DFT-PBEsol predicts that the (101) surface of Nb4GaGe (P4/mcc) (4.0 Å film) has a calculated electronic band gap of 0.00 eV.
DFT-HSE06 predicts that the rhombohedral Au4In2Sb(11-20) surface (R-3m, No. 166) (t_film = 3.6 Å) has a calculated electronic band gap of 0.00 eV.
DFT-HSE06 gives the tetragonal MgPd5Ag4(110) surface (P4/mmm, No. 123) (t_film = 8.9 Å) a calculated electronic band gap of 0.00 eV.
DFT-HSE06 gives an isolated sheet of rhombohedral GeSbTe3 (R3m, No. 160) (layer count 3) a calculated electronic band gap of 0.00 eV.
DFT-HSE06 predicts that orthorhombic In3Se2 (Fdd2, No. 43) has a calculated electronic band gap of 0.00 eV.
DFT-PBEsol gives monoclinic In2BiSe (C2/m, No. 12) a calculated electronic band gap of 0.00 eV.
HISS predicts that the rhombohedral ordered MgSe0.5Te0.5(11-20) surface (R-3m, No. 166) (t_film = 6.0 Å) has a calculated electronic band gap of 0.92 eV.
r²SCAN+SOC predicts that the tetragonal Pt4PdZn5(110) surface (P4/mmm, No. 123) (t_film = 6.0 Å) has a calculated electronic band gap of 0.00 eV.
LDA+SOC gives the (11-20) surface of ScCrAs2 (R-3m) (3.8 Å film) a calculated electronic band gap of 0.00 eV.
rev-vdW-DF2 predicts that a (010)-oriented surface of orthorhombic HfSb2 (hafnium diantimonide) (Pnnm, No. 58) (t_film = 18.7 Å) has a calculated electronic band gap of 0.00 eV.
DFT (LDA) predicts that the orthorhombic Hg3STe2(100) surface (Imm2, No. 44) (t_film = 6.7 Å) has a calculated electronic band gap of 0.90 eV.
HSE12s gives the tetragonal Nb5Mo4Cu(110) surface (P4/mmm, No. 123) (t_film = 9.1 Å) a calculated electronic band gap of 0.00 eV.
DFT-r2SCAN gives the monoclinic Pd2Au6Al(100) surface (C2/m, No. 12) (t_film = 14.1 Å) a calculated electronic band gap of 0.00 eV.
HSE03 predicts that the monoclinic Fe2Pd8Sb(100) surface (C2/m, No. 12) (t_film = 6.7 Å) has a calculated electronic band gap of 0.00 eV.
DFT-HSE06 predicts that hexagonal ZrNi3Ge2 (P63/mmc, No. 194) has a calculated electronic band gap of 0.00 eV.
HSEsol predicts that the orthorhombic ordered Si0.5Sn0.5(010) surface (Pnnm, No. 58) (H-terminated 12.7 Å slab) has a calculated electronic band gap of 1.43 eV.
DFT-HSE06 predicts that the (10-10) surface of RhSn (P63/mmc) (10.1 Å film) has a calculated electronic band gap of 0.00 eV.
DFT-PBEsol gives a film, in (10-10) orientation, of Sr5Mg (thickness ≈ 12 Å, indexed as {11-20} in the underlying hexagonal cell, Cd substituted for the outermost Sr) a calculated electronic band gap of 0.00 eV.
PBEsol+D3(BJ) gives tetragonal B4P3As (I-42m, No. 121) a calculated electronic band gap of 1.11 eV.
DFT-HSE06 gives orthorhombic TaPt2Ni (Pmmn, No. 59) a calculated electronic band gap of 0.00 eV.
HSEsol gives the (010) surface of In2B2As3Sb (Cm) (9.3 Å film) a calculated electronic band gap of 0.74 eV.
DFT-HSE06 gives MnFeTi3O8 (Cm) (remark: not the ground state) a calculated electronic band gap of 1.78 eV.
DFT-PBEsol gives the tetragonal SrPdTe(110) surface (I41md, No. 109) (t_film = 14.1 Å) a calculated electronic band gap of 0.40 eV.
HISS predicts that rhombohedral Zr6Ti12O (R-3m, No. 166) has a calculated electronic band gap of 0.00 eV.
r²SCAN+SOC predicts that monoclinic Hf3S2Se3Te (Cm, No. 8) has a calculated electronic band gap of 0.24 eV.
HISS+SOC gives the monoclinic Zn3SeTe2(010) surface (Cc, No. 9) (t_film = 12.6 Å) a calculated electronic band gap of 2.61 eV.
HSE12s predicts that the tetragonal Nb7Ru(100) surface (I4/mmm, No. 139) (t_film = 9.1 Å) has a calculated electronic band gap of 0.00 eV.
DFT-HSE06 gives the (001) surface of Gd2S3 (Pnma) (7.5 Å film) a calculated electronic band gap of 2.42 eV. In the lab, bulk Gd2S3 (phase not stated) shows a band gap of 2.55 eV.
DFT-r2SCAN gives monoclinic CdSbO2Cl (P21/m, No. 11) a calculated electronic band gap of 2.88 eV.
MS-B86bl predicts that the cubic MgZrRhIn(110) surface (F-43m, No. 216) (t_film = 9.3 Å) has a calculated electronic band gap of 0.00 eV.
optB88-vdW gives monoclinic Ba4Sr2Ca3 (C2/m, No. 12) a calculated electronic band gap of 0.00 eV.
DFT-HSE06 gives the tetragonal RbLiSe(100) surface (P4/nmm, No. 129) (t_film = 6.8 Å) a calculated electronic band gap of 2.68 eV.